DFT results

We ran HSE06 on a neutral Mo vacancy (next to 2 Co, 10 Mo and 2 Ti) in TiMo6Co (C2/m) (24-atom cell, from the pure elements) (remark: doubtful: it includes the strain energy of another functional's geometry) and found that its defect formation energy is 3.34 eV.

We ran PBEsol on cubic Cs2LiAlH6 (Fm-3m) and found that its shear modulus (Hill average) is 9.70 GPa, its Young's modulus (Hill average) is 26.13 GPa, its elastic constant C11 is 28.91 GPa, its elastic constant C12 is 28.08 GPa, its elastic constant C44 is 30.37 GPa and its Poisson's ratio (Hill average) is 0.346.

When tetragonal YRh2Sn (I4/mmm) is calculated with MACE-MPA-0 (machine-learned potential) (remark: doubtful: it relaxed to a cell whose proportions differ from the given one's by over 8%), the elastic constant C44 is 54.10 GPa, the Poisson's ratio (Hill average) is 0.370, the longitudinal speed of sound in a polycrystal is 4.163 km/s, the transverse speed of sound in a polycrystal is 1.891 km/s and the elastic Debye temperature is 239.9 K.

When Cd substituting for Mg in MgY2N (P63/mmc) (1 in 8) is calculated with PBEsol, the density of states within about 0.4 eV of the Fermi level is 0.845 states/eV per atom.

When an isolated sheet of rhombohedral ZrSHCl (R3m) (layer count 2) is calculated with r2SCAN+D3(BJ) (remark: doubtful), the ionization energy is 7.04 eV.

When hexagonal TaSnSe2 (P-6m2) is calculated with HSE06, the density of states within about 0.4 eV of the Fermi level is 0.330 states/eV per atom.

We ran r2SCAN on orthorhombic RbFe2Te3 (Cmcm) and found that its density of states within about 0.4 eV of the Fermi level is 0.544 states/eV per atom and its largest spin moment on one atom is 2.859 μB.

When a Ti substitutional on Ta in orthorhombic Bi3TaO7 (C2221) (substitution level 1/4) is calculated with HSE06, the computed widest gap near the Fermi level is 3.107 eV and the computed gap between filled and empty levels is 0.000 eV.

When monoclinic yttrium niobate(010) (P2/c) (10.8 Å slab) is calculated with MACE-MPA-0 (machine-learned potential), the surface energy is 1.09 J/m2.

When SrMgZn2Si2 (C2/m) is calculated with r2SCAN, the density of states within about 0.4 eV of the Fermi level is 0.140 states/eV per atom.

When a neutral P vacancy defect (site 1 of 2) in tetragonal RbNaMg2P2 (P4mm) (supercell size: 24 atoms, reference: pure elements) is calculated with LDA (remark: doubtful: it includes the strain energy of another functional's geometry), the defect formation energy is 3.01 eV.

When tetragonal Mg8Bi (I4/mmm) is calculated with r2SCAN, the volume is 23.4 Å³/atom.

We ran PBEsol on monoclinic Ga4AlP3Sb2 (Cm) and found that its volume is 23.2 Å³/atom.

When VTe5 (Cmcm) is calculated with BEEF-vdW, the density of states within about 0.4 eV of the Fermi level is 0.332 states/eV per atom and the largest spin moment on one atom is 1.229 μB.

When a neutral Nb vacancy (site 3 of 3) in TiNb5C3 (R3) (36-atom cell, from the pure elements) is calculated with SOGGA (remark: doubtful: it includes the strain energy of another functional's geometry), the defect formation energy is 5.42 eV.

When monoclinic Au4Ag3In2 (C2/m) is calculated with PBEsol, the computed band gap is 0.00 eV.